First-principles data

Formula & Theory & Remark & Result \\
\hline
gas-phase reaction [NbEt5]2 → 2 NbEt5 & r²SCAN-D4//PBE0-D3(BJ) & not checked against measurements; the dimer is a loose pair & dissociation enthalpy at 298 K 20.2 kJ/mol \\
gas-phase reaction [ZnMe(OAc)]2 → 2 ZnMe(OAc) & ωB97M-V//PBE0-D3(BJ) & not checked against measurements & dissociation enthalpy at 298 K 86.7 kJ/mol; Gibbs energy of reaction at 298 K and 1 bar 35 kJ/mol; Gibbs energy of reaction at 500 K and 1 bar -3 kJ/mol; Gibbs energy of reaction at 700 K and 1 bar -40 kJ/mol \\
gas-phase reaction [Zr(OEt)4]2 → 2 Zr(OEt)4 & r²SCAN-D4//PBE0-D3(BJ) & not checked against measurements & dissociation enthalpy at 298 K 150.4 kJ/mol \\
the gas-phase reaction [La(OH)3]2 → 2 La(OH)3 & r²SCAN-D4//PBE0-D3(BJ) & not checked against measurements & dissociation enthalpy at 298 K 205.7 kJ/mol \\
gas-phase reaction [PbF2]2 → 2 PbF2 & r²SCAN-D4//PBE0-D3(BJ) & not checked against measurements & dissociation enthalpy at 298 K 177.7 kJ/mol \\
gas-phase reaction [Al(iPr)3]2 → 2 Al(iPr)3 & ωB97M(2)//PBE0-D3(BJ) & - & dissociation enthalpy at 298 K 82.7 kJ/mol \\
gas-phase reaction [Sn(OH)4]2 → 2 Sn(OH)4 & r²SCAN-D4//PBE0-D3(BJ) & not checked against measurements & dissociation enthalpy at 298 K 133.4 kJ/mol \\
the gas-phase reaction [In(NEtMe)]2 → 2 In(NEtMe) & ωB97M-V//PBE0-D3(BJ) in PySCF & not checked against measurements & dissociation enthalpy at 298 K 117.7 kJ/mol \\
gas-phase reaction [GaMe2(NH2)]2 → 2 GaMe2(NH2) & CCSD(T)//PBE0-D3(BJ) & not checked against measurements & dissociation enthalpy at 298 K 190.7 kJ/mol \\
the gas-phase reaction [V(OiPr)4]2 → 2 V(OiPr)4 & r²SCAN-D4//PBE0-D3(BJ) & not checked against measurements; a ground state's spin is unsure & dissociation enthalpy at 298 K 92.9 kJ/mol \\
the gas-phase reaction [Be(OMe)2]2 → 2 Be(OMe)2 & PBE0-D3(BJ) & not checked against measurements & dissociation enthalpy at 298 K 237.1 kJ/mol; reaction entropy at 298 K and 1 bar 242 J/(mol K) \\
gas-phase reaction [AlHCl2]2 → 2 AlHCl2 & r²SCAN-D4//PBE0-D3(BJ) & not checked against measurements & dissociation enthalpy at 298 K 126.3 kJ/mol \\
gas-phase reaction [Zn(OiPr)2]2 → 2 Zn(OiPr)2 & r²SCAN-D4//PBE0-D3(BJ) & not checked against measurements & dissociation enthalpy at 298 K 169.3 kJ/mol \\
the gas-phase reaction Cu3Cl3 → 3 CuCl & r²SCAN-D4//PBE0-D3(BJ) & not checked against measurements & dissociation enthalpy at 298 K 599.7 kJ/mol \\
gas-phase reaction [PbI2]2 → 2 PbI2 & ωB97M(2)//PBE0-D3(BJ) & not checked against measurements & dissociation enthalpy at 298 K 117.4 kJ/mol \\
the gas-phase reaction Rh2Cl2(PF3)4 → 2 RhCl(PF3)2 & CCSD(T)//PBE0-D3(BJ) & not checked against measurements & dissociation enthalpy at 298 K 237.9 kJ/mol \\
the gas-phase reaction [Mg(OH)2]2 → 2 Mg(OH)2 & ωB97M-V//PBE0-D3(BJ) in PySCF & not checked against measurements & dissociation enthalpy at 298 K 283.6 kJ/mol \\
the gas-phase reaction [Y(OiPr)3]2 → 2 Y(OiPr)3 & r²SCAN-D4//PBE0-D3(BJ) & not checked against measurements & dissociation enthalpy at 298 K 279.5 kJ/mol \\
gas-phase reaction [Mo(NEtMe)4]2 → 2 Mo(NEtMe)4 & r²SCAN-D4//PBE0-D3(BJ) & not checked against measurements; the dimer is a loose pair & dissociation enthalpy at 298 K 24.4 kJ/mol \\
the gas-phase reaction [Al(SiMe3)3]2 → 2 Al(SiMe3)3 & ωB97M(2)//PBE0-D3(BJ) & not checked against measurements & dissociation enthalpy at 298 K 118.6 kJ/mol \\
gas-phase reaction [MoBr4]2 → 2 MoBr4 & ωB97M(2)//PBE0-D3(BJ) & not checked against measurements; a ground state's spin is unsure & dissociation enthalpy at 298 K 56.1 kJ/mol \\
the gas-phase reaction [ZnH(OtBu)]2 → 2 ZnH(OtBu) & PBE0-D3(BJ) & not checked against measurements & dissociation enthalpy at 298 K 164.2 kJ/mol; reaction entropy at 298 K and 1 bar 185 J/(mol K) \\
gas-phase reaction [InH2(NMe2)]2 → 2 InH2(NMe2) & ωB97M-V//PBE0-D3(BJ) & not checked against measurements & dissociation enthalpy at 298 K 202.1 kJ/mol; Gibbs energy of reaction at 298 K and 1 bar 144 kJ/mol; Gibbs energy of reaction at 500 K and 1 bar 103 kJ/mol; Gibbs energy of reaction at 700 K and 1 bar 64 kJ/mol \\
the gas-phase reaction Nb2Cl10 → 2 NbCl5 & CCSD(T)//PBE0-D3(BJ) & not checked against measurements & dissociation enthalpy at 298 K 62.2 kJ/mol \\
gas-phase reaction [MoF5]2 → 2 MoF5 & ωB97M(2)//PBE0-D3(BJ) & not checked against measurements; a ground state's spin is unsure & dissociation enthalpy at 298 K 128.0 kJ/mol \\
gas-phase reaction [AlCl2(OAc)]2 → 2 AlCl2(OAc) & PBE0-D3(BJ) & not checked against measurements & dissociation enthalpy at 298 K 149.2 kJ/mol; reaction entropy at 298 K and 1 bar 196 J/(mol K) \\
gas-phase reaction [ZnMe(OH)]2 → 2 ZnMe(OH) & CCSD(T)//PBE0-D3(BJ) & not checked against measurements & dissociation enthalpy at 298 K 152.6 kJ/mol \\
gas-phase reaction [BMe2(OAc)]2 → 2 BMe2(OAc) & ωB97M-V//PBE0-D3(BJ) & not checked against measurements & dissociation enthalpy at 298 K 59.7 kJ/mol; Gibbs energy of reaction at 298 K and 1 bar 0.0 kJ/mol; Gibbs energy of reaction at 500 K and 1 bar -43 kJ/mol; Gibbs energy of reaction at 700 K and 1 bar -84 kJ/mol \\
gas-phase reaction [BHMe2]2 → 2 BHMe2 & ωB97M(2)//PBE0-D3(BJ) & not checked against measurements & dissociation enthalpy at 298 K 100.4 kJ/mol \\
the gas-phase reaction [ZnH2]2 → 2 ZnH2 & r²SCAN-D4//PBE0-D3(BJ) & not checked against measurements & dissociation enthalpy at 298 K 59.1 kJ/mol \\
gas-phase reaction [Ga(OH)3]2 → 2 Ga(OH)3 & ωB97M-V//PBE0-D3(BJ) & not checked against measurements & dissociation enthalpy at 298 K 178.9 kJ/mol; Gibbs energy of reaction at 298 K and 1 bar 132 kJ/mol; Gibbs energy of reaction at 500 K and 1 bar 98 kJ/mol; Gibbs energy of reaction at 700 K and 1 bar 65 kJ/mol \\
gas-phase reaction [AlH2Et]2 → 2 AlH2Et & ωB97M-V//PBE0-D3(BJ) & not checked against measurements & dissociation enthalpy at 298 K 142.8 kJ/mol; Gibbs energy of reaction at 298 K and 1 bar 86 kJ/mol; Gibbs energy of reaction at 500 K and 1 bar 45 kJ/mol; Gibbs energy of reaction at 700 K and 1 bar 5 kJ/mol \\